First-principles data

We ran vdW-DF-C09 on neutral hydrogen at an interstitial site in Cr2SrAs2 [I4/mmm, #139] (calculated in a cell of 25 atoms) (remark: not the ground state) and found that its DOS near EF (about ±0.4 eV) is 0.696 states/eV per atom, its spin polarization ratio near the Fermi energy is -6.93 %, its net spin magnetic moment per cell is 23.78 μB and its maximum local spin moment is 2.536 μB. We ran r²SCAN+SOC on a neutral aluminum vacancy in Sn2AlHf5 [C2/c, #15] (calculated in a cell of 32 atoms) and found that its DOS near EF (about ±0.4 eV) is 0.876 states/eV per atom. When Al2Ag3Au3 [P-62m, #189] is calculated with DFT-r2SCAN, the DOS near EF (about ±0.4 eV) is 0.206 states/eV per atom. We ran r²SCAN+SOC on a hafnium dopant on a niobium site (site 2 of 2) in ordered Ta0.5Nb2.5Ir [P-4m2, #115] (1 out of 20) and found that its DOS near EF (about ±0.4 eV) is 0.620 states/eV per atom. When a neutral scandium vacancy (10-fold site) in Ga2AgSc8 [C2/m, #12] (calculated in a cell of 33 atoms) is calculated with DFT-r2SCAN, the DOS near EF (about ±0.4 eV) is 1.115 states/eV per atom. We ran DFT-PBEsol on TiZr3HfN5 [I4mm, #107] and found that its DOS near EF (about ±0.4 eV) is 0.360 states/eV per atom. When BiCu3Ba2O6 [P4/mmm, #123] is calculated with r²SCAN+SOC, the DOS near EF (about ±0.4 eV) is 0.412 states/eV per atom. We ran DFT-HSE06 on neutral antisite rhodium on the sulfur sublattice (site 2 of 4) in kingstonite (Rh3S4) (calculated in a cell of 42 atoms) and found that its DOS near EF (about ±0.4 eV) is 0.194 states/eV per atom. We ran DFT-PBEsol on CrPt2Pd [P4/mmm] and found that its DOS near EF (about ±0.4 eV) is 1.131 states/eV per atom, its spin polarization ratio near the Fermi energy is 56.96 % and its maximum local spin moment is 2.659 μB. We ran DFT-HSE06 on a neutral fluorine vacancy in AgTeF6 [Fm-3m, #225] (calculated in a cell of 32 atoms) and found that its DOS near EF (about ±0.4 eV) is 0.129 states/eV per atom. When α-FeSi2 is calculated with DFT (LDA), the DOS near EF (about ±0.4 eV) is 0.414 states/eV per atom. When a gallium dopant on a germanium site in MoWGeSi3 [Cmcm, #63] (doped with 25% gallium) is calculated with DFT-r2SCAN, the DOS near EF (about ±0.4 eV) is 0.202 states/eV per atom. When SnGe6 [R-3m, #166] is calculated with GFN1-xTB (tight binding), the DOS near EF (about ±0.4 eV) is 0.086 states/eV per atom. When AlGa3N3As [Cm, #8] is calculated with v2-sregTM, the DOS near EF (about ±0.4 eV) is 0.058 states/eV per atom. When Al3Mo4SiGe4 [Imm2, #44] is calculated with r²SCAN+rVV10, the DOS near EF (about ±0.4 eV) is 0.487 states/eV per atom and the ΔE_mix vs. I4mm MoAlGe and I4mm MoSiGe is -11.23 meV/atom. When a phosphorus dopant on a tellurium site in BiLa2Te [R-3m, #166] (1 out of 7) is calculated with HISS, the DOS near EF (about ±0.4 eV) is 0.351 states/eV per atom. We ran DFT (LDA) on Bi4UY3 [Pm-3m, #221] and found that its DOS near EF (about ±0.4 eV) is 1.143 states/eV per atom, its spin polarization ratio near the Fermi energy is 78.54 %, its arithmetic mean of the Voigt and Reuss shear moduli is 34.74 GPa, its E_VRH is 88.85 GPa, its maximum local spin moment is 2.283 μB and its ΔE_mix vs. Fm-3m UBi and Fm-3m YBi is 12.23 meV/atom. When Al4TaTi [I-4m2, #119] is calculated with TM, the DOS near EF (about ±0.4 eV) is 0.492 states/eV per atom. When neutral antisite iron on the antimony sublattice (next to 2 Co and 1 Fe) in CoFeSb4 [P2/m, #10] (calculated in a cell of 24 atoms) is calculated with DFT-PBEsol, the DOS near EF (about ±0.4 eV) is 0.650 states/eV per atom, the spin polarization ratio near the Fermi energy is -7.32 %, the net spin magnetic moment per cell is 5.385 μB and the maximum local spin moment is 2.851 μB. We ran r²SCAN+SOC on a titanium dopant on an yttrium site in InPdPtY [P6_3mc, #186] (1 out of 8) and found that its DOS near EF (about ±0.4 eV) is 0.540 states/eV per atom. We ran r²SCAN+D3(BJ) on a neutral Se vacancy (site 1 of 3) in Ti2Mo2S5Se3 [P3m1] (36-atom cell) and found that its DOS near EF (about ±0.4 eV) is 0.313 states/eV per atom. When a neutral Cr vacancy in CrCo7 [Fm-3m] (32-atom cell) is calculated with DFT-PBEsol (remark: doubtful), the DOS near EF (about ±0.4 eV) is 1.343 states/eV per atom, the spin polarization ratio near the Fermi energy is -41.89 %, the net spin magnetic moment per cell is 33.43 μB and the maximum local spin moment is 1.701 μB. We ran r²SCAN+SOC on a carbon dopant on a germanium site (site 4 of 8) in ordered Sn0.1Ge0.8Si0.1 [R3m, #160] (1 out of 24) and found that its DOS near EF (about ±0.4 eV) is 0.066 states/eV per atom. We ran DFT-PBEsol on a neutral copper vacancy in Cu2AgPd3 [P4/mmm, #123] (calculated in a cell of 24 atoms) (remark: doubtful) and found that its DOS near EF (about ±0.4 eV) is 1.198 states/eV per atom.